Calculated properties

We ran r2SCAN with spin–orbit coupling + Boltzmann transport with a constant mean free path on AlB2-type Ga<sub>2</sub>Ca (r2SCAN-optimized geometry) (remark: the same calculation in r2SCAN missed its lab check; the lattice has imaginary phonons at 295 K in one or more functionals) and found that its apparent Hall density at T = 295 K based on the magnitude of the average R<sub>H</sub> is 2.16 ×10²² cm⁻³ and its ratio of Hall mobility to mean free path (in nm) at 295 K is 1.77 cm²/Vs.

When the reaction GeCl2(g) → GeCl2* (addition to dangling bonds; the Ge atom bridges the two sites) at two bonded surface atoms (bare Si and bare Si) on otherwise H-covered Si(110) (1.25 nm² cell) is calculated with RPBE//r2SCAN+rVV10 (remark: r2SCAN+rVV10 missed its lab check on barriers; a barrierless path may exist; a lower path may exist), the E<sub>a</sub> from the adsorbed state is 0.17 eV, the E<sub>TS</sub> relative to separated reactants is -0.19 eV and the barrier for the reverse reaction is 0.41 eV.

We ran r2SCAN+rVV10 on carbon (space group P6<sub>3</sub>/mmc) (graphite-type structure, uniaxial tension along [10-10], all other stress components relaxed) and found that its lateral strain ε<sub>lat</sub> normal to the plane containing the load axis and [-12-10] at 15% longitudinal tensile strain is 1.0 %, its lateral strain ε<sub>lat</sub> normal to the plane containing the load axis and [-12-10] at 17.5% longitudinal tensile strain is 1.2 %, its lateral strain ε<sub>lat</sub> normal to the plane containing the load axis and [-12-10] at 20% longitudinal tensile strain is 0.8 %, its lateral strain ε<sub>lat</sub> normal to the plane containing the load axis and [-12-10] at 22.5% longitudinal tensile strain is 0.7 % and its lateral strain ε<sub>lat</sub> normal to the plane containing the load axis and [-12-10] at 25% longitudinal tensile strain is 0.3 %.

We ran DFT-r2SCAN on P incorporated on the O sublattice in α-quartz silica (charge state 0, C1 symmetry) and found that its average distance between the defect P atom and 2 neighboring Si atoms is 2.162 Å and its net μ<sub>spin</sub> is 1 Bohr magnetons.